First-principles data

AlAgY (Pnma) was studied in N12, where its electronic DOS in a window of about ±0.4 eV centered on the Fermi energy equals 0.663 states/eV per atom and its energy difference ΔE with respect to the Imm2 phase equals 16.27 meV atom⁻¹.
Within r2SCAN+D3(BJ), Sn₃HfS₈ (P3m1) is found to have a formation enthalpy of -0.91 eV/atom.
C₆H₃I₂NSe₃ (P1̄) was studied in r2SCAN+D3(BJ), where its atomic volume equals 18.2 Å³ per atom.
Within HSE06, C₁₀H₂₄N₂NiO₆ (C2) (at 4 gigapascals) is found to have a magnetic moment of 0.05 μB per atom.
Within MACE-MPA-0 (machine-learned potential), La₂YbO₄I (P4/mmm) is found to have a single-crystal elastic constant C11 of 120.4 GPa, a single-crystal elastic constant C12 of 36.76 GPa, a single-crystal elastic constant C13 of 44.41 GPa, a single-crystal elastic constant C33 of 106.9 GPa and a single-crystal elastic constant C44 of 13.66 GPa.
Within LDA, InPt₂Cr (P4/mmm) (+2.4% equibiaxial strain in (001)) is found to have a calculated band gap of 0.00 eV.
B1 AlN (+0.75% [001] uniaxial strain) was studied in rVV10, where its harmonic average of the effective mass of holes over crystal directions equals 0.669 m0, its energy relative to the unstrained structure equals 0.417 meV atom⁻¹ and its applied uniaxial stress (σ > 0 for tension) equals 2.124 GPa.
PdTa₃ (Cmmm) (at 8 gigapascals) was studied in EAM (force field) (remark: doubtful: it relaxed to a cell whose proportions differ from the given one's by over 8%), where its Hill shear modulus equals 52.64 GPa, its Hill Young's modulus EH equals 145.8 GPa, its isotropic Poisson ratio (VRH) equals 0.385, its longitudinal wave velocity of the polycrystalline aggregate equals 4.206 km s⁻¹, its polycrystalline transverse sound velocity equals 1.818 km s⁻¹ and its elastic-constant Debye temperature TD equals 238.2 K.
Within r2SCAN, BaFeCoP2O8 (R3) is found to have a mass per unit volume of 4.665 g cm⁻³, an average nearest-neighbor distance ⟨dNN⟩ of 1.722 Å, a length of lattice vector a of 4.796 Å, a unit-cell edge length c of 23.69 Å and a mean bond length between the Co site and its 6 nearest neighbours of 2.105 Å.
Pd₆SbTe₂ (I4mm) (at 7.5 gigapascals) was studied in r2SCAN, where its electronic DOS in a window of about ±0.2 eV centered on the Fermi energy equals 0.514 states/eV per atom.
rhombohedral perovskite CuLaO₃ was studied in PBEsol, where its power reflection coefficient at 589 nm equals 42.58 %, its n(589 nm) equals 1.406, its extinction coefficient at 589 nm equals 2.001, its n(193 nm) equals 2.007 and its extinction coefficient at 193 nm equals 0.721.
Within SevenNet-l3i5 (machine-learned potential), YTiTaO6 (P-31c) (remark: without LO-TO splitting) is found to have a highest optical phonon frequency at Γ of 726 cm⁻¹.
SnAuCuAg (Pmmm) was studied in PBEsol (remark: doubtful), where its average Fermi velocity equals 11.12 10⁵ m/s.
Within r2SCAN+D3(BJ), ZrCu₂S₃ (P2₁/m) is found to have a calculated band gap of 0.69 eV.
AgBC₄N₄ (P4̄3m) (at 1.5 gigapascals) was studied in TASK, where its average electron effective mass equals 2.82 m0.
Within PBEsol, In₂MgGeN₄ (Pmm2) (keeping the MgIn₂SnN₄ lattice) is found to have an electronic DOS in a window of about ±0.2 eV centered on the Fermi energy of 0.086 states/eV per atom.